DFT results

| formula | space group | system | functional | remark | on-site force constant of H (softest direction) [eV/Å²] | on-site force constant of H (intermediate direction) [eV/Å²] | on-site force constant of H (stiffest direction) [eV/Å²] |
|---|---|---|---|---|---|---|---|
| zinc-blende BP | - | substitutional H impurity at the P site (HP), charge-neutral defect, H displaced from the lattice site after relaxation | r2SCAN meta-GGA | - | 2.8 | 2.8 | 24.8 |
| rutile SnO2 | P42/mnm | interstitial H, charge +1 | DFT (PBEsol) | - | 2.6 | 4.8 | 32.5 |
| GaAs | - | substitutional H impurity at the As site (HAs), neutral charge state, relaxed off-site H, interstitial-vacancy-like configuration | r2SCAN meta-GGA | rough, as an atom is too loosely held to be harmonic | 0.9 | 1.1 | 11.7 |
| bromellite (BeO) | - | H interstitial (H_{i}), q = -1 | DFT (PBEsol) | - | 9.5 | 14.5 | 14.5 |